Calculated properties

TiN (titanium mononitride) (Fm-3m), randomly distributed substitutional H on N sites, defect-to-lattice-site ratio 12.0:100, corresponding to 24% of the nitrogen positions; DFT-PBEsol; root-mean-square displacement of the atoms from their lattice sites: 0.05 Å; largest principal strain against the perfect crystal at equal volume (in any cell, uncertain by up to 2 points): 0.1 %
an antiparallel bilayer of ZrS2 on GaSe in AbbA CbA stacking, sites lettered from the bottom, anions in capitals, strained to a common lattice; DFT (LDA) (remark: not checked against measurements); valence band maximum relative to the vacuum above: -6.006 eV; conduction band minimum relative to the vacuum above: -5.519 eV
a-Al2O3 slab with 7.2 surface OH per nm², reaction OH* + PhPO3H2 → C6H6O3P* + H2O (PhPO3H2 = phenylphosphonic acid), 1.11 nm² surface unit cell; optB88-vdW//r2SCAN+rVV10 (remark: r2SCAN+rVV10 missed its lab check on barriers; includes a surface proton's move; one patch of a glass that a learned potential made; the slab has a lower form); activation barrier (from the adsorbed state): 0.44 eV
gas-phase reaction Hf(CH3)2Cp2 + SiCl(OSiH3)3 → Hf(CH3)Cp2Cl + Si(CH3)(OSiH3)3, second reactant: a molecular model of a chloride; surface modeled: silica; transition-state theory with Eckart tunneling on r2SCAN-D4//ωB97X-D3(BJ) (remark: not checked against measurements; part of the path wasn't followed, so the barrier may be higher); log10 of the rate constant in cm³ molecule⁻¹ s⁻¹ (100 °C, high-pressure limit): -34.3; log10 of the rate constant in cm³ molecule⁻¹ s⁻¹ (200 °C, high-pressure limit): -30.9; log10 of the rate constant in cm³ molecule⁻¹ s⁻¹ (300 °C, high-pressure limit): -28.7; log10 of the rate constant in cm³ molecule⁻¹ s⁻¹ (400 °C, high-pressure limit): -27.1
nickel cluster containing 5 atoms on alpha-cristobalite SiO2(101), single silanol density 4.9 per nm²; r2SCAN+rVV10 (remark: this method missed its lab check; reactions weren't searched for, so a lower one may exist); energy of a form that breaks surface bonds, relative to the lowest intact form: -0.15 eV
gaseous Sn(tBu)(NMe2)3⁺, doublet, cation of: (tert-butyl)tris(dimethylamido)tin; ωB97X-D3(BJ); Sn-C distance (center to ligand): 2.138 Å; shortest Sn-N distance (center to ligand): 1.974 Å; longest Sn-N distance (center to ligand): 2.219 Å; smallest C-Sn-N angle: 103 degrees; largest C-Sn-N angle: 123 degrees; smallest N-Sn-N angle: 95 degrees
BPSG dielectric containing three boron and two phosphorus atoms per 14 silicon atoms (represented by Si28B6P4O75), reaction B-O + HCl → B-Cl + H-O of one molecule with one B-O bond, attack on the B of one BO3 unit, at a 1.35 Å bond selected for a low-lying product, leaving O shared by 1 B and 1 Si at an angle of 134°; r2SCAN+rVV10 (remark: the glass is a bond-switching model); zero-point correction to the energy of the molecule beside the bond before it reacts (relative to the free gas and the empty glass): 0.07 eV
gas-phase reaction Al(CH3CH(CH2)CH3)2(EtCp) → Al(cyclo[C(CH2)CHCHCHCH])(CH3CH(CH2)CH3)2 + CH3; optB88-vdW//PBE0-D3(BJ) (remark: not checked against measurements); reaction enthalpy at 298 K: 285.8 kJ/mol
MeNH2 adsorbed on β-Si3N4(0001) with 6.0 NH2 and 6.0 NH per nm², intact molecule, surface coverage 0.67 nm^-2; r2SCAN+rVV10 (remark: not checked against measurements); adsorption energy (negative if bound): -0.35 eV
amorphous indium-zinc oxide (1:5 In:Zn), Zn atom (bonded to 4 O; 3.61 Å from the defect) at interstitial H (charge -1; as a hydroxyl; nearest metals Zn at 2.3 Å, Zn at 2.4 Å, Zn at 2.4 Å, Zn at 2.5 Å and In at 2.8 Å); LAK on r2SCAN geometries (remark: such values missed their lab check; a learned potential made the glass; it may ionize in a larger cell; metals trap two of the electrons, and in HSE06 such forms are almost never as stable as charge +1); quadrupole coupling C_Q of ⁶⁷Zn: 25.8 MHz
3C-carborundum (F-43m), Be_C, q = +4, Be relaxed off-site to a vacancy–interstitial-like geometry, no electron–phonon scattering, defect density 1e20 cm⁻³, T = 300 K, relaxation time approximation; r2SCAN + T-matrix and Boltzmann transport (remark: this method missed its lab check on dopants that give free carriers; the defect's scattering is probably a little low; may not be converged in the phonon mesh); phonon frequency (below which 50% of the heat is carried): 2.1 THz; phonon mean free path (below which 50% of the heat is carried): 2900 nm
reaction Mo(NH2)F3* + H* → Mo(NH2)F2* + HF* on β-Mo2N(001); non-spin-polarized r2SCAN+rVV10//rev-vdW-DF2 in VASP (remark: the same calculation in rev-vdW-DF2 missed its lab check; these minima needn't be the lowest); forward barrier from the local minimum just before the transition state: 1.885 eV; reverse barrier from the local minimum just after the transition state: 0.309 eV
dissociation of adsorbed RuCl(CO)2 into adsorbed Ru(CO)2 and Cl on Ru(0001); r2SCAN+rVV10//rev-vdW-DF2 (remark: the same calculation in rev-vdW-DF2 missed its lab check); activation barrier from the adsorbed reactant: 0.07 eV
gaseous Zn(NEtMe), name: (ethylmethylamido)zinc; PBE0-D3(BJ)//ωB97X-D3(BJ) (remark: not checked against measurements); vertical ionization energy: 7.28 eV; vertical electron affinity: 1.06 eV; adiabatic electron affinity: 1.31 eV; anion vertical detachment energy: 1.55 eV
interstitial H in amorphous In-Ga oxide (In:Ga = 2:1), charge -1, with H bonded to In at 1.83 Å, In at 1.98 Å, and 2.42 Å from the nearest O; DFT (r2SCAN) (remark: a learned potential made the glass; this method's wavenumbers just missed their lab check); highest harmonic wavenumber of H: 1472 cm-1; Bader charge of H: -0.42 e
the gas-phase dissociative ionization e⁻ + MgMe(NH2) → MgMe⁺ + NH2 + 2 e⁻; ωB97M-V//ωB97X-D3(BJ) (remark: not checked against measurements); thermochemical threshold energy at 0 K: 10.20 eV